r²SCAN run on Y3Cu2Ga4 (#12) finished: energy width ΔE of the hyperbolic window = 0.00 eV, average imaginary part of the interband relative permittivity (800–2500 nm) = 31
r2SCAN+rVV10 run on ordered Ta0.5Nb0.5S2 (#6) finished: conduction-band effective mass = 2.40 m_e
r²SCAN run on CaYIn2 (#123) finished: n(Y 4d) per atom summed over filled states = 2.1, occupied Y 4d band center relative to the Fermi level = -1.99 eV, n(In 5s) per atom summed over filled states = 1.3, occupied In 5s band center relative to the Fermi level = -5.62 eV, n(In 5p) per atom summed over filled states = 2.5, occupied In 5p band center relative to the Fermi level = -1.91 eV
r²SCAN run on LaCoRu2B2 (#65) finished: net spin moment = 0.00 Bohr magnetons per atom